Computed values

| compound | space group | system | method | result |
|---|---|---|---|---|
| monoclinic Co6AgCu | C2/m | Ir_Co center (next to 2 Ag, 8 Co and 2 Cu), 1 out of 24 | DFT-PBEsol | a 8.005 Å; b lattice parameter 3.564 Å; length of lattice vector c 7.192 Å; avg. dopant–NN distance (12 neighbors) 2.572 Å; change in average atomic volume 1.228 % |
| tetragonal BaFe2Si2 | I4/mmm | (100) surface plane, 8.1-Å-thick slab | PET-OMat-S (machine-learned potential) | surface formation energy 1.0 J/m^2 |